MgCdI4 (space group I-4) by r2SCAN+rVV10 => shear modulus of elasticity 6 GPa, E 15 GPa
ZnNiP<sub>2</sub>O<sub>7</sub> (space group P2<sub>1</sub>/c) by r2SCAN+U => shear modulus of elasticity 62 GPa, E 160 GPa
Cd<sub>4</sub>Mn<sub>5</sub>SbTe<sub>8</sub> (space group I-4m2) by r2SCAN+rVV10 => shear modulus of elasticity 8 GPa, E 22 GPa
GdFeNi<sub>2</sub> (space group P6<sub>3</sub>/mmc) by DFT-r2SCAN => shear modulus of elasticity 62 GPa, E 161 GPa
CaV<sub>2</sub>O<sub>4</sub> (space group P-1) by r2SCAN+U => shear modulus of elasticity 61 GPa, E 156 GPa
In2AsP (space group P-4m2) by r2SCAN+rVV10 => shear modulus of elasticity 31 GPa, E 80 GPa
CsRbHg<sub>2</sub>Cd<sub>4</sub>Te<sub>7</sub> (space group Cmm2) by DFT-r2SCAN => shear modulus of elasticity 10 GPa, E 26 GPa
SrCd<sub>2</sub>Sb<sub>2</sub> (space group P-3m1) by r2SCAN+rVV10 => shear modulus of elasticity 21 GPa, E 54 GPa
LuNiSi3 (space group Cmmm) by DFT-r2SCAN => shear modulus of elasticity 93 GPa, E 227 GPa
FeGaF5 (space group C2/m, #12) by r2SCAN+U => shear modulus of elasticity 39 GPa, E 93 GPa
Hf<sub>3</sub>ZrO<sub>8</sub> (space group P1) by DFT-r2SCAN => shear modulus of elasticity 115 GPa, E 294 GPa
Mg<sub>7</sub>Sn<sub>2</sub>Bi<sub>2</sub> (space group R-3m) by DFT-r2SCAN => shear modulus of elasticity 23 GPa, E 59 GPa
Rb<sub>2</sub>ZnGaAs<sub>2</sub>Br (space group I-4m2) by DFT-r2SCAN => shear modulus of elasticity 14 GPa, E 35 GPa
Nb6V3O11 (space group P-3m1) by r2SCAN+U => shear modulus of elasticity 125 GPa, E 313 GPa
AuMo<sub>3</sub>Te<sub>3</sub> (space group P6<sub>3</sub>/m) by r2SCAN+rVV10 => shear modulus of elasticity 20 GPa, E 54 GPa
NaAuO<sub>2</sub> (sodium aurate) (space group C2/m) by DFT-r2SCAN => shear modulus of elasticity 32 GPa, E 84 GPa